Calculated properties

Calculations on a neutral Au self-interstitial in Au2AgTe4 (C2/c, monoclinic) (28-atom host supercell, chemical potentials taken from the elemental phases) with TM (remark: doubtful: it includes the strain energy of another functional's geometry) yield a defect formation energy of 0.04 eV.

With r²SCAN, we obtain for a neutral vacant C site (next to 1 Hf, 4 Nb and 1 Ta) in HfTaNbC3 (P4mm, tetragonal) (48-atom host supercell, chemical potentials taken from the elemental phases) a defect formation energy of 0.76 eV.

Calculations on a neutral Sb vacancy (site 2 of 6) in In7GaSb8 (Pmm2) (32-atom cell, from the pure elements) with r²SCAN+D4 (remark: doubtful) yield a defect formation energy of 2.51 eV.

Calculations on a neutral C interstitial in HfZr3NbN5 (I4mm, tetragonal) (50-atom host supercell, chemical potentials taken from the elemental phases) with PBEsol (remark: doubtful) yield a defect formation energy of 6.32 eV.

With PET-OMat-S (machine-learned potential), we obtain for a neutral S antisite on the Se site (next to 3 Pt) in Sn3PtS6Se2 (P3m1, trigonal) (36-atom host supercell, chemical potentials taken from the elemental phases) (remark: doubtful: it includes the strain energy of another functional's geometry) a defect formation energy of -0.05 eV.

With r²SCAN+rVV10, we obtain for a neutral Te vacancy (next to 3 Sb) in Sn2Sb2Te5 (P-3m1) (36-atom cell, from the pure elements) a defect formation energy of 1.85 eV.

With r²SCAN+rVV10, we obtain for a neutral Ni antisite on the Pd site in FePtPdNi (I-4m2, tetragonal) (32-atom host supercell, chemical potentials taken from the elemental phases) (remark: doubtful: it includes the strain energy of another functional's geometry) a defect formation energy of 0.11 eV.

Calculations on a neutral vacant As site (site 2 of 4) in In5Ga2As7 (I-4m2, tetragonal) (28-atom host supercell, chemical potentials taken from the elemental phases) with PET-MAD-S 1.6 (machine-learned potential) yield a defect formation energy of 2.60 eV.

With HSE06, we obtain for a neutral La vacancy (next to 16 Al) in La2AgAl7 (P4mm) (40-atom cell, from the pure elements) (remark: doubtful: it includes the strain energy of another functional's geometry) a defect formation energy of 3.88 eV.

With HSE06, we obtain for a neutral Te vacancy (5-fold site) in Nb2Te3 (P21/m) (30-atom cell, Te-rich) (remark: doubtful: it includes the strain energy of another functional's geometry) a defect formation energy of 2.86 eV.

With r²SCAN, we obtain for a neutral vacant Al site (site 2 of 3) in InAl3B2P6 (P1, triclinic) (24-atom host supercell, chemical potentials taken from the elemental phases) (remark: doubtful: the cell, or its vacuum, may be too small for this result) a defect formation energy of 3.18 eV.

With r²SCAN+SOC, we obtain for a neutral Ta vacancy in TaMo7 (P4/mmm) (32-atom cell, Ta-rich) (remark: doubtful: it includes the strain energy of another functional's geometry) a defect formation energy of 4.06 eV.